formula, symmetry, functional, volume [Å³ per atom]
C10H12Se4, P21/c, r2SCAN+rVV10, 11.7
tetragonal ZnNiFeF6, P42nm, r2SCAN+U, 11.6
Ba6N3HCl2, P-3m1, r2SCAN+rVV10, 26.0
monoclinic Sn4SbSeS2, P2/m, r2SCAN+rVV10, 25.6
monoclinic RaPb2O2Te, P21/m, r2SCAN+rVV10, 27.3
monoclinic Cu2Au5Ga2, C2/m, r2SCAN, 16.3
rhombohedral Mg4IrAg2, R-3m, r2SCAN, 18.7
tetragonal Fr2PoBr2Cl4, I4/mmm, r2SCAN+rVV10, 34.4
GdYSe2F2, P4mm, r2SCAN, 18.0
monoclinic Hf2Fe2Si2C, C2/m, r2SCAN, 13.2
monoclinic AgZnNiF6, C2/c, r2SCAN+U, 12.6
monoclinic RbCrP2O5S2, C2, r2SCAN, 19.1
orthorhombic Sc7Rh2Bi2, Imm2, r2SCAN, 22.9
monoclinic CaAg3Al3, P21/m, r2SCAN, 18.9
KScNpCl6, C2/c, r2SCAN+U, 31.3
tetragonal Pt2Ag2B, P4/mbm, r2SCAN, 15.3